Calculated properties

2H-aluminum nitride, substitutional Li impurity at the Al site paired with a substitutional Li impurity at the Al site, charge -1, spin 1/2, about C1 symmetry, nucleus: Li with 3 N at 1.93 to 1.96 Å, part of the defect, 3.1 Å from the atom with the most spin
functional: hybrid DFT (HSE06)
remark: the ground state is unsure
principal ⁷Li hyperfine value (smallest in size): 0.96 MHz
principal ⁷Li hyperfine value (middle in size): -1.26 MHz
principal ⁷Li hyperfine value (largest in size): -1.28 MHz

α-quartz SiO2 (P3221), Ga on Si's site next to interstitial Li, charge +1, spin 1/2, about C1 symmetry, nucleus: Li with 4 O at 1.93 to 2.00 Å, 1 Si at 2.59 Å and 1 Ga at 2.63 Å, part of the defect, 3.97 Å from the atom with the most spin
functional: hybrid DFT (HSE06)
remark: HSE06, which gave the structure, may spread the hole too far
principal ⁷Li hyperfine value (smallest in size): -0.53 MHz
principal ⁷Li hyperfine value (middle in size): 0.58 MHz
principal ⁷Li hyperfine value (largest in size): -0.72 MHz

beta-gallium oxide, substitutional Li impurity at the Ga site paired with a substitutional F impurity at the O site, charge 0, spin 1/2, on the Ga site with 4 O at a mean 1.84 Å and the O site with 3 Ga at a mean 1.91 Å, about C1 symmetry, nucleus: Li with 3 O at 1.82 to 1.95 Å and 1 F at 1.93 Å, part of the defect, 1.95 Å from the atom with the most spin
functional: hybrid DFT (HSE06)
principal ⁷Li hyperfine value (smallest in size): 2.84 MHz
principal ⁷Li hyperfine value (middle in size): -5.41 MHz
principal ⁷Li hyperfine value (largest in size): -6.18 MHz